Calculated properties

atomic F on unsupported 1L MoS2 (coverage of 0.72 nm⁻²) was studied in HSE06-D3//r2SCAN+rVV10 (remark: not checked against measurements), where its ΔE_ads (negative means binding) equals -1.13 eV and its adsorption energy using one-half the total energy of free F2 as the zero equals -0.36 eV.
Within HSE06 on r2SCAN geometries, an O atom (bonded to 3 In at 2.08 to 2.14 Å) in InGaZnO4 (amorphous) (defect-free, melt-quenched sample 4) (remark: such values missed their lab check; a learned potential made the glass) is found to have a ¹⁷O C_Q of 4.93 MHz.
Within ωB97X-D3(BJ), gaseous ScI2⁺ (singlet, cation of: scandium diiodide) is found to have a zero-point vibrational energy (ZPVE) of 0.047 eV.
the gas-phase oxidative addition Pt(CH3)2(cod) + CH3OH → PtH(CH3O)(CH3)2(cod) (cod: 1,5-cyclooctadiene) was studied in ωB97X-D3(BJ) (remark: the path may end in a higher isomer of the product), where its reaction entropy ΔSr (298 K, 1 bar) equals -173.3 J/(mol K) and its reaction zero-point energy change ΔE_ZPE equals 4.5 kJ mol⁻¹.
Within HSE06, interstitial Mg (Mg_i) in monoclinic GaAl7N8 in Cm (alloy with an ordered atomic arrangement) (remark: this charge state isn't settled) is found to have a minimum Mg–N interatomic distance in charge state -1 of 1.98 Å and a minimum Mg–N interatomic distance in charge state -2 of 2.05 Å.
Within rev-vdW-DF2, an ordered monolayer of the thiol C11H24OS (R-SH → RS* + H*, R = 11-hydroxyundecyl, H* on a surface anion) on bare monoclinic HfO2(-111) (4.58 molecules per nm², 2 per cell) (remark: not checked against measurements; protons moved, so the layer isn't quite the equation's product) is found to have a per-molecule reaction energy ΔEr (from the uncoated surface and gaseous reactant, ΔEr < 0 favorable) of -2.11 eV and a SAM formation energy per area vs the unfunctionalized surface and gas-phase precursor (favorable when negative) of -9.7 eV/nm².
An O atom (bonded to 2 Ga and 2 Zn; to 2 Ga and 1 Zn without the defect; 3.70 Å from the defect) at an O vacancy holding one H (charge -1; as H on metal; the missing O was bonded to 2 Ga and 1 Zn; nearest metals Ga at 1.2 Å, Ga at 1.8 Å, Zn at 2.5 Å, Ga at 3.3 Å and Ga at 3.3 Å) in a-Ga-Zn-O (cation ratio Ga:Zn = 5:1) was studied in r²SCAN (remark: not checked against measurements; a learned potential made the glass; metals trap two of the electrons, and in HSE06 such forms are almost never as stable as charge +1; without the cell's charged background, about 0.2 eV higher per unit of positive charge; with the core hole its sign may differ), where its initial-state ΔBE(O 1s) vs. the O mean in the defect-free film equals 0.29 eV and its initial-state O 1s core-level binding energy shift relative to the same atom in the defect-free structure equals 0.42 eV.
Within rev-vdW-DF2, MoOCl4 on the Si-terminated tetragonal MoSi2(112) surface at an initial O coverage of 12.1 atoms/nm² (cell cross-section 1.24 nm^2) (remark: the surface itself rearranges; an adsorbed state may be short-lived; it may split as it lands; the layer has a lower arrangement that the search missed; may include a further rebuilding of the surface) is found to have a nearest surface Si distance from adsorbate Cl of 2.23 Å, a nearest surface Si distance from adsorbate O of 1.69 Å, a d_max(Mo-Cl) within the adsorbate of 2.62 Å and a Mo-O bond length of the adsorbed species of 1.82 Å.
Within r2SCAN on r2SCAN+rVV10 geometries, a C atom (in C5H8O2; bonded to O and 2 C, and to Si of the surface) of reacted acetylacetone (enol) (inserted into a surface Si-Si bond) on OH/H-terminated Si(100)-(2×1) (one of each per dimer, all OH on the same side of the dimer row) (surface coverage 0.85 nm⁻²) (remark: other products may be lower) is found to have a ground-state q_Bader(C) of -0.05 e, a net Bader charge of the core-ionized carbon atom, core-hole charge included of -0.78 e and an adsorbate Bader electron gain in the core-hole state (overstates charge transfer) of 0.35.
Within a collision-limit estimate on r2SCAN-D4//PBE0-D3(BJ), the gas-phase reaction GaH2(iBu) → GaH2 + iBu (remark: not checked against measurements) is found to have a log₁₀ of the upper-bound high-pressure-limit rate coefficient in s⁻¹ at 200 °C of -11.5, a log₁₀ of the upper-bound high-pressure-limit rate coefficient in s⁻¹ at 300 °C of -6.2 and a log₁₀ of the upper-bound high-pressure-limit rate coefficient in s⁻¹ at 400 °C of -2.5.
the gas-phase ion-pair formation e⁻ + TiCl4(NCMe) → TiCl3(NCMe)⁺ + Cl⁻ + e⁻ (NCMe: acetonitrile) was studied in ωB97M-V//ωB97X-D3(BJ) (remark: not checked against measurements), where its minimum energy thermochemically required for the reaction at 0 K equals 6.59 eV.
Within r2SCAN+rVV10, a Pca2_1 ZrO2 (111) slab in vacuum (5 cation layers) (polar axis along c, 2 H2O adsorbed on each surface per 46 Å² cell) (remark: not checked against measurements; includes the effect of the field from its faces' net charge; it may have no barrier to the lower form; only metastable) is found to have a slab energy in excess of the bulk crystal and free H2O at 0 K, divided by the total area of both surfaces of 0.565 J m-2, an E_form from bulk monoclinic P21/c and free molecular H2O at 0 K of 196.2 meV per cation and an energy relative to the most stable structure found for this film of 3 meV per cation.